Q: What does ωB97M-V//ωB97X-D3(BJ) give for the gas-phase dissociation TaCl3(OEt)⁻ → TaCl2(OEt)⁻ + Cl (remark: not checked against measurements; spin-contaminated)?
A: The reaction energy for dissociation at 0 K is 5.12 eV.

Task: estimate the HSE06 on r²SCAN geometries result for an O atom (bonded to 4 Zn; 3.92 Å from the defect) at interstitial H (charge -1; as a hydroxyl; nearest metals Zn at 2.4 Å, Zn at 2.4 Å, Zn at 2.4 Å, Ga at 2.9 Å and Zn at 2.9 Å) in amorphous Ga-Zn oxide (Ga:Zn = 1:5) (remark: such values missed their lab check; a learned potential made the glass; metals trap two of the electrons, and in HSE06 such forms are almost never as stable as charge +1).
Answer: C_Q (e²qQ/h) of ¹⁷O -1.87 MHz

Task: estimate the rev-vdW-DF2//r²SCAN+rVV10 result for the reaction O-H* + Ru(tmm)(CO)3 → O-Ru(CO)3(tmm·H)* (Ru(tmm)(CO)3 = tricarbonyl(trimethylenemethane)ruthenium) at a full inhibitor layer of acetylacetone (enol) (bound by Hacac + OH* → C5H7O2* + H2O; 3.3 per nm²), less one molecule per cell, on a-HfO₂ with an OH site density of 6.7 sites/nm² (1.19 nm² periodic slab model) (remark: not checked against measurements; one patch of a glass that a learned potential made).
Answer: reaction energy from the separated reactants to the adsorbed products 1.10 eV

Q: What does transition-state theory on rev-vdW-DF2//r²SCAN+rVV10 give for dichlorobis(cyclopentadienyl)hafnium adsorbed on amorphous TiO2 with 4.1 OH per nm² (1.46 nm² cell, gas at 10 Pa) (remark: not checked against measurements; one patch of a glass that a learned potential made)?
A: The log10(equilibrium coverage) of the molecularly adsorbed species at 250 °C, as a fraction of sites and with reactions neglected is -4.7.

Q: What does PBEsol (partly with r²SCAN force constants) + T-matrix and Boltzmann transport give for Sb on Si's site in 3C-SiC in F-43m (charge +1, no free-carrier scattering, 1e20 defects/cm³) (remark: the same calculation in r2SCAN missed its lab check on dopants that give free carriers; the defect's scattering is probably a little low; may not be converged in the phonon mesh; from a small supercell, whose images affect the defect strongly)?
A: The thermal conductivity (lattice part, 200 K) is 254 W/(m·K), the thermal conductivity (lattice part, 400 K) is 154 W/(m·K) and the thermal conductivity (lattice part, 600 K) is 110 W/(m·K).

Q: What does optB86b-vdW give for an antiparallel bilayer van der Waals heterostructure of SnSe₂ on HfSe₂ switching from the AbC AcB to the AbC BaC state by sliding (sites labeled bottom to top, uppercase for anions and lowercase for cations, strained to the same lattice parameter) (remark: not checked against measurements)?
A: The lattice constant is 3.777 Å, the change in the electrostatic potential step (top vacuum minus bottom vacuum) is -109.7 mV and the switchable 2D polarization (half the absolute change in out-of-plane dipole moment per unit area) is 0.485 pC/m.

Q: What does r²SCAN+rVV10 give for wz-AlN with Zr and compensating vacancies on 12.5% and 4.17% of the cation lattice sites, respectively (σ = 0, monodomain, single SQS configuration, Al₄₀Zr₆N₄₈) (remark: this method missed its lab check)?
A: The piezoelectric modulus d33 is 11.9 pm/V, the piezoelectric modulus d31 is -4.0 pm/V, the piezoelectric modulus d15 is -2.5 pm/V and the thin-film piezoelectric coefficient d33,f along c, substrate-clamped is 8.58 pm/V.

Q: What does transition-state theory on optB88-vdW//r²SCAN+rVV10 give for the reaction O-[C5H15N2Si]* + Ru(EtCp)2 → O-Ru(EtCp)* + [C5H15N2Si]EtCp (Ru(EtCp)2 = bis(ethylcyclopentadienyl)ruthenium) at a full inhibitor layer of tris(dimethylamino)(methyl)silane (bound by SiMe(NMe2)3 + H* → SiC5H15N2* + C2H7N; 1.4 per nm²) on a-SiO₂ with an OH site density of 4.1 sites/nm² (supercell area 1.45 nm², p_gas = 10 Pa) (remark: not checked against measurements; from a constrained structure, not a true saddle; one patch of a glass that a learned potential made; the final products' energy is unknown; the slab has a lower form; with estimated vibrations)?
A: The log10 of the net turnover frequency in s⁻¹ at 150 °C, neglecting competing reactions is -47.5, the log10 of the net turnover frequency in s⁻¹ at 250 °C, neglecting competing reactions is -39.0 and the log10 of the net turnover frequency in s⁻¹ at 350 °C, neglecting competing reactions is -33.3.

Task: estimate the rev-vdW-DF2//r²SCAN+rVV10 result for SiH3(NMe2) adsorbed on bare InP(110) (coverage 0.68 per nm², intact) (remark: the same calculation in r2SCAN+rVV10 missed its lab check).
Answer: electronic adsorption energy ΔE_ads, exothermic negative -0.88 eV

Q: What does optB88-vdW//rev-vdW-DF2 give for W((CH3)3CN)2(CH3NCH2)(N(CH3)2) adsorbed on W(110) (remark: the same calculation in rev-vdW-DF2 missed its lab check)?
A: The E_f (vs. W(s), CH₄(g), NH₃(g), H₂(g)) is 4.83 eV.

Q: What does RPBE//rev-vdW-DF2 give for BH₂N(CH₃)₂* dissociation to BHN(CH₃)₂* + H* at the (111) surface of molybdenum (remark: not checked against measurements)?
A: The energy change of the surface reaction, each species adsorbed on its own is -0.29 eV.

Task: estimate the rev-vdW-DF2 result for cyclo[C(CH₂CH₃)CH₂CH₂CHCH]* on Ru(10-15).
Answer: shortest H–Ru bond length between adsorbate and surface 1.97 Å, shortest C–Ru bond length between adsorbate and surface 2.12 Å and max. C-C bond length (adsorbate) 1.55 Å